Task: estimate the r²SCAN result for Ag substituting for Sc in Sc4C3 (I-43d) (1 in 16).
Answer: substitution energy 4.2 eV

Q: What does r²SCAN give for Zn substituting for Ga in Ir2Ni5Ga (Fmmm) (1 in 4)?
A: The substitution energy is 0.5 eV.